r²SCAN on r²SCAN+rVV10 geometries predicts that a surface Zr atom (bonded to 6 O, and to O of the adsorbate; 1.3 Å below the adsorbate-free surface's top heavy atom; one of 3 alike) beside intact adsorbed Si(OEt)4 on bare m-ZrO2(-111) surface (adsorbate coverage of 0.75 per nm²) has an initial-state Bader charge of Zr (no core hole) of 2.66 e, a Bader charge on core-ionised Zr, counting the hole's positive charge of 2.71 e and a peak-to-peak variation of the initial-state zirconium 3d5/2 shift among like atoms of 0.38 eV.